compound & space group & theory & result \\
\hline
cubic CaIrP & P2$_1$3, #198 & r2SCAN & λ at the reflectance dip 700 nm; minimum reflectance of the dip 44 % \\
rhombohedral Sc$_4$PdGaAl$_2$ & R$\bar{3}$m, #166 & r2SCAN & average volume per atom 19 Å³/atom \\
monoclinic CaY$_2$Pd$_4$Ga$_2$ & C2/m, #12 & r2SCAN & unscreened plasma frequency 3.84 eV; √⟨v_F²⟩ 4.81 ×10⁵ m/s; ρλ 17.5 ×10⁻¹⁶ Ω m²; minimum plasma energy ħω_p 2.78 eV; plasma frequency along the direction where it is highest 4.96 eV; ρ$_{0λ}$ along the best axis 11.8 ×10⁻¹⁶ Ω m² \\
orthorhombic AgAu$_3$Zn$_8$ & Fmmm, #69 & r2SCAN & NN Au–Zn separation 2.61 angstrom; NN Ag–Zn separation 2.63 angstrom \\
trigonal Zr$_{10}$Sn$_7$ & P$\bar{3}$1m, #162 & r2SCAN & Zr 4d partial density of states at the Fermi level per eV per Zr atom 0.81; Sn 5s partial density of states at the Fermi level per eV per Sn atom 0.004; Sn 5p partial density of states at the Fermi level per eV per Sn atom 0.10 \\
Cs3B3Se10 & P-1 & HSE06 & calculated band gap 2.7 eV \\
tetragonal Yb$_5$Fe$_4$Al$_{17}$Si$_6$ & P4/mmm, #123 & r2SCAN & principal EFG component V$_{zz}$ at the Fe site -3.31 ×10²¹ V/m²; iron electric field gradient (EFG) asymmetry parameter 0.17 \\
monoclinic CsNp$_2$Cl$_6$ & C2/m, #12 & HSE06 & calculated minimum direct energy gap 1.42 eV \\
Rb3Dy3US8 & R-3m & r²SCAN+rVV10 & basal-plane hole effective mass 10 m0 \\
triclinic Mg$_2$In$_2$Bi$_3$ & P$\bar{1}$, #2 & r²SCAN+rVV10 & absolute value of eQV_zz/h at the indium nucleus 151 MHz; highest zero-field quadrupole resonance frequency of the In nuclei 23.0 MHz \\
tetragonal La$_2$MnRh$_4$As$_3$ & P$\bar{4}$m2, #115 & r2SCAN & E$_{form}$ -1.0 eV atom⁻¹ \\
orthorhombic Ag$_{14}$AuAs & Amm2, #38 & r2SCAN & E$_{form}$ 0.0 eV atom⁻¹ \\